DFT results

Q: What does DFT-r2SCAN give for RaZnAm2O5 (I4/mcm)?
A: The volume is 14.9 Å3/atom.